Compound; Space group; Case; Functional; ∫(ρ↑ − ρ↓) dV over the atom's Voronoi cell [electrons]
monoclinic HfO2; -; La_Hf-W_Hf pair, charge -2, spin 3/2, about C1 symmetry, nucleus: Hf with 7 O at 2.04 to 2.23 Å, 3.35 Å from the atom with the most spin; DD-PBE0 on HSE06 geometries; 0.007
4H-CSi; P6_3mc, hexagonal; Mg_Si-N_C pair, 4H polytype, charge +1, spin 1, on the hexagonal site of C and the quasi-cubic site of Si, about Cs symmetry, nucleus: Si with 4 C at 1.85 to 1.88 Å, 1.85 Å from the atom with the most spin, mean of 2 alike, the higher in isotropic coupling's size of 2 such; DD-PBE0 on HSE06 geometries; 0.001